With rev-vdW-DF2//r2SCAN+rVV10, we obtain for the etch step Cl2(g) → Cl (on a further Si) + Cl (on the site's own Si and its neighbour Si), with the surface's Si-Si parted (the first reaction of Cl2 near the Si-H end group's bond of (*Si)2(*SiH)SiH) on Si(100)-(2×1) surface with every surface dimer terminated by one H per atom (1.18 nm² slab cell) (remark: not checked against measurements) an adsorption energy E_ads prior to reaction, with negative values for exothermic adsorption of -0.29 eV and an energy change from the separated reactants to the product of -1.53 eV. Calculations on the etch step (*O)3SiF + HF(g) → (*O)2SiF2 + *OH (HF breaking the Si-O back bond, with a neighbouring group of the surface as the proton's relay) on amorphous SiO2 with 1.4 free OH per nm² (at the Si that starts bonded to F at 1.58, O at 1.62, O at 1.64 and O at 1.66 Å, whose 1.62 Å bond breaks, 1.45 nm² cell) with HSE06-D3(BJ)//r2SCAN+rVV10 with a ωB97M-V cluster correction (remark: not checked against measurements; one patch of a glass that a learned potential made; one site of one small amorphous model; the surface is metastable, as it has a lower form) yield an adsorption energy ΔE_ads of the unreacted species (more negative = more strongly bound) of -0.38 eV and an E_rxn (product minus isolated reactants) of -1.21 eV.